Calculations on an unsupported (111) film with a thickness of 0.48 nm, made of cubic tantalum metal (Ta) [Im-3m] (thickness of 5 atomic planes) with RPBE on rescaled r2SCAN geometries (remark: not checked against measurements) yield a formation energy per atom relative to the parent bulk crystal at 0 K of 1.243 eV atom⁻¹ and a (E − E<sub>bulk</sub>)/A at 0 K (A the nominal surface area) of 2.58 J/m^2.

Calculations on an unsupported nanowire of diameter 0.92 nm with its axis along [2-1-10], made of hexagonal tantalum mononitride (TaN) [P-6m2] (18-atom Ta<sub>9</sub>N<sub>9</sub> repeat unit) with r²SCAN (remark: not checked against measurements; magnetic here, unlike the bulk, perhaps spuriously) yield a formation energy per atom relative to the parent bulk crystal at 0 K of 0.990 eV atom⁻¹ and a (E − E<sub>bulk</sub>)/A at 0 K (A the nominal surface area) of 3.37 J/m^2.

Calculations on an unsupported nanowire of diameter 1.16 nm with its axis along [110], made of cubic scandium trialuminide (Al<sub>3</sub>Sc) [Pm-3m] (36-atom Al<sub>27</sub>Sc<sub>9</sub> repeat unit) with RPBE on rescaled r2SCAN geometries (remark: not checked against measurements) yield a formation energy per atom relative to the parent bulk crystal at 0 K of 0.495 eV atom⁻¹ and a (E − E<sub>bulk</sub>)/A at 0 K (A the nominal surface area) of 1.32 J/m^2.

Calculations on an unsupported nanowire of diameter 2.11 nm with its axis along [100], made of cubic aluminum (Al) [Fm-3m] (88 atoms per period) with PBEsol on rescaled r2SCAN geometries (remark: not checked against measurements) yield a formation energy per atom relative to the parent bulk crystal at 0 K of 0.226 eV atom⁻¹ and a (E − E<sub>bulk</sub>)/A at 0 K (A the nominal surface area) of 1.19 J/m^2.

Calculations on a free-standing 0.31 nm thick (111) film of CoSi2 [Fm-3m] (3 atomic layers, both faces Si-terminated and cut 0.77 Å above the next Co layer) with PBEsol on rescaled r2SCAN geometries (remark: not checked against measurements) yield a formation energy per atom relative to the parent bulk crystal at 0 K of 0.826 eV atom⁻¹ and a (E − E<sub>bulk</sub>)/A at 0 K (A the nominal surface area) of 1.62 J/m^2.

Calculations on an unsupported (111) film with a thickness of 1.82 nm, made of cubic IrAl [Pm-3m] (21 atomic planes, top and bottom surfaces terminated by aluminum) with r²SCAN (remark: not checked against measurements) yield a per-atom excess energy E<sub>exc</sub> vs. bulk (0 K, extra atoms vs. Al metal) of 0.128 eV atom⁻¹ and an excess energy per unit nominal surface area at 0 K with metallic aluminum as the reference for surplus atoms of 1.39 J/m^2.

With PBEsol on rescaled r2SCAN geometries, we obtain for a free-standing 1.05 nm thick (110) film of RhAl [Pm-3m] (5 atomic layers) (remark: not checked against measurements) a formation energy per atom relative to the parent bulk crystal at 0 K of 0.322 eV atom⁻¹ and a (E − E<sub>bulk</sub>)/A at 0 K (A the nominal surface area) of 2.07 J/m^2.

With r²SCAN, we obtain for a free-standing 1.07 nm diameter [111] nanowire of NiAl [Pm-3m] (38 atoms per repeat, as Al19Ni19) (remark: not checked against measurements) a formation energy per atom relative to the parent bulk crystal at 0 K of 0.562 eV atom⁻¹ and a (E − E<sub>bulk</sub>)/A at 0 K (A the nominal surface area) of 2.06 J/m^2.